At the GGA-PBEsol level, barium strontium hafnium oxide (BaSrHf2O6) (space group P4/mmm) (ε_biax = +2% in the (100) plane, all other strains zero) shows a mean in-plane stress σ∥ (positive = tensile) of 7.774 GPa.

At the LDA level, beta-cobalt aluminide (remark: without LO-TO splitting) shows an ω_max(Γ) of 347 cm-1.

At the PET-OMat-S (machine-learned potential) level, tungsten platinum silicide (WPt2Si3) (space group Pmc2_1) shows a volume per atom of 15.1 Å3/atom.

At the r²SCAN level, barium cobalt ruthenium oxide (BaCo3Ru4O12) (space group Im-3) shows a magnetic moment per atom of 0.55 μB/atom.

At the PET-MAD-S 1.6 (machine-learned potential) level, KNaI2 (space group R-3m) (remark: without LO-TO splitting) shows an ω_max(Γ) of 152 cm-1.

According to GGA-PBEsol, ZrOSe (space group F-43m) has a calculated minimum direct band gap of 1.308 eV.

At the PET-OMAD-S (machine-learned potential) level, vanadium bismuth nitride (V6BiN2) (space group P312) shows a C11 of 146.0 GPa, a C12 of 260.0 GPa, a C13 of 146.8 GPa, a C33 of 271.0 GPa and a C44 of 61.32 GPa.

According to GFN1-xTB (tight binding), GeSi3C4 (space group R3m) (at 5 GPa) has a volume per atom of 11.2 Å3/atom.

According to optB88-vdW, 1T-niobium ditelluride (space group P-3m1) (applied [1-100]–[0001] shear of +1.12%) has an average DOS within approximately ±0.2 eV of the Fermi level of 0.705 states/eV per atom, an average vF of 4.094 10⁵ m/s, an energy relative to the unstrained structure of 0.103 meV atom⁻¹ and a shear stress σs of 0.148 GPa.

At the PET-OMat-S (machine-learned potential) level, hafnium titanium niobium nitride (Hf2TiNbN4) (space group Pmmm) (remark: without LO-TO splitting) shows an ω_max(Γ) of 553 cm-1.

According to PET-MAD-S 1.6 (machine-learned potential), Cd5S3Se2 (space group R3m) (uniaxially strained by +0.75% along [0001]) has an energy relative to the unstrained structure of 0.296 meV atom⁻¹ and a uniaxial stress (+ tensile, − compressive) of 0.467 GPa.

At the rigid-ion Morse (force field) level, calcium titanium tin oxide (Ca2TiSnO6) (space group Fm-3m) shows a volume per atom of 12.1 Å3/atom.

At the GGA-PBE level, titania (anatase) (under 8 GPa) shows a calculated minimum direct band gap of 2.446 eV. When TiO2 (anatase, I41/amd) at ambient pressure is measured, the smallest direct gap is 3.5 eV.

According to PBE+rVV10L, chromium iron germanide (CrFeGe) (space group P-62m) has a magnetic moment per atom of 0.92 μB/atom.

At the GGA-PBEsol level, alpha-quartz silicon dioxide (uniaxially strained by +2.4% along [0001]) shows an energy relative to the unstrained structure of 1.664 meV atom⁻¹ and a uniaxial stress (+ tensile, − compressive) of 2.037 GPa.

According to GGA-PBE, cubic SrTiO3 (space group Pm-3m) (+2% biaxial strain in the (001) plane) has an orientationally averaged electronic relative permittivity εr,∞ of 6.288. Measurements on unstrained SrTiO3 (Pm-3m) find an electronic permittivity of 6.1 (from refractive index squared).